DFT results

Calculations on an O atom (neighbours Ga at 1.86 Å (which has 5 O), Zn at 1.97 Å (4 O), Zn at 2.14 Å (5 O), In at 2.20 Å (5 O)) in non-crystalline InGaZnO4 (defect-free, quenched sample 6) with r2SCAN ΔSCF (remark: not checked against measurements; a learned potential made the glass) yield a core-level O 1s binding-energy shift (relative to its element's mean in the defect-free film) of 0.04 eV.